Calculated properties

Ni₅Si(101̄0) slab (#189), 7.3 Å film by r2SCAN+rVV10 => mean density of states in a window of roughly ±0.2 eV centred on EF 1.723 states/eV per atom
Pd₂Ni, (001) film, about 12 Å thick ({110} on the underlying cubic axes), with Pt for the outermost Pd by DFT-r2SCAN => mean density of states in a window of roughly ±0.2 eV centred on EF 1.133 states/eV per atom, spin polarization near the Fermi level -71.62 %, largest local magnetic moment (spin contribution) 1.080 Bohr magnetons
FePt₃Ga(010) slab (#15), 21.7 Å film by HSEsol => mean density of states in a window of roughly ±0.2 eV centred on EF 0.344 states/eV per atom, spin polarization near the Fermi level -20.07 %, largest local magnetic moment (spin contribution) 3.674 Bohr magnetons
SrPdP (P63/mmc), (11-20) surface, 10.2 Å film by r2SCAN+SOC => mean density of states in a window of roughly ±0.2 eV centred on EF 0.690 states/eV per atom
Sc₄Pt₂AgZn (#166) by AM05 => mean density of states in a window of roughly ±0.2 eV centred on EF 0.661 states/eV per atom
Nb5V (C2/m) by TM => mean density of states in a window of roughly ±0.2 eV centred on EF 1.563 states/eV per atom
NiCu2Al2 (Cm) by DFT-r2SCAN => mean density of states in a window of roughly ±0.2 eV centred on EF 0.268 states/eV per atom
Mg₄Ag₃Sn (#166) by r2SCAN+D3(BJ)-ATM+SOC => mean density of states in a window of roughly ±0.2 eV centred on EF 0.271 states/eV per atom
Ta₄Nb₅(101̄0) slab (#164), 4.0 Å film by r2SCAN+SOC => mean density of states in a window of roughly ±0.2 eV centred on EF 1.497 states/eV per atom
Sc₅IrIn₄ (#123) by DFT-r2SCAN (remark: doubtful) => mean density of states in a window of roughly ±0.2 eV centred on EF 0.469 states/eV per atom
Fe₄Pt₄Ni (#139) by DFT-PBEsol => mean density of states in a window of roughly ±0.2 eV centred on EF 1.060 states/eV per atom, spin polarization near the Fermi level -50.33 %, largest local magnetic moment (spin contribution) 2.864 Bohr magnetons
Ti₂NbZn₃ (#123) by DFT (LDA) => mean density of states in a window of roughly ±0.2 eV centred on EF 0.958 states/eV per atom